First-principles data

Crystal  Space group  System  Method  Result
Li2NaPb  Fm-3m  -  revPBE  lowest optical phonon at the zone centre (negative if imaginary) 122.3 cm⁻¹
tetragonal SnCdS2  P4mm  at 0.5 GPa  rev-vdW-DF2  volume 23.9 Å³/atom
orthorhombic CoPt2Ni  Pmmm  biaxial ε_∥ = -3%, (001) plane  SevenNet-l3i5 (machine-learned potential)  volume 13.0 Å³/atom
TiSi2O6  C222  +2% uniaxial strain along [100], other dimensions held  PBEsol  uniaxial stress, positive in tension 3.342 GPa
MgCo6Ge3Si3  P-6m2  +2.4% biaxial strain in the (0001) plane  WC  density of states within about 0.4 eV of the Fermi level 0.544 states/eV per atom
orthorhombic GeSi2N4  Imma  biaxial ε_∥ = -0.8%, (001) plane  GFN1-xTB (tight binding)  calculated band gap 1.32 eV
trigonal Y3ScO6  P3m1  -  SevenNet-0 (machine-learned potential)  formation energy -3.48 eV/atom
orthorhombic Pb3HfSn2O9  Cmmm  at 6 GPa  r2SCAN  hole mass (harmonic mean over directions) 0.590 m_e